Simulation summary

At the DFT-PBEsol level, SrGeBr6 (space group Fm-3m) shows a C11 of 51.52 GPa, a C12 of 4.83 GPa and a C44 of 0.21 GPa.

At the SevenNet-l3i5 (machine-learned potential) level, PbTi2SnO6 (space group Amm2, #38) (-1.5% [100] uniaxial strain) shows an atomic volume of 14.3 A^3/atom.

According to DFT-r2SCAN, MnFe3N4 (space group P-43m, #215) has a magnetic moment per atom of 0.32 μB/atom.

At the PET-MAD-S 1.6 (machine-learned potential) level, MgAg2SnSe4 (space group I-4, #82) shows an atomic volume of 27.4 A^3/atom.

At the DFT-PBEsol level, NdRu2AsP (space group I4mm) (on the lattice of LaRu2AsP) shows a highest spin magnetic moment among all atomic sites of 3.345 Bohr magnetons.

At the DFT-PBEsol level, In2ZnN (space group Cmcm, #63) (-1.5% [100] uniaxial strain) shows a density of states within about 0.2 eV of the Fermi energy of 0.213 states/eV per atom, an E_strained − E_unstrained of 1.589 meV/atom and a uniaxial normal stress (compression negative) of -1.934 GPa.

At the DFT-r2SCAN level, Cr3Au5 (space group Cmmm, #65) (remark: not the ground state) shows a magnetic moment per atom of 1.63 μB/atom.

According to DFT-r2SCAN, CuCN2 (space group R-3m) (-3% uniaxial strain along [0001]) has a mean ε_trans of 1.379 %.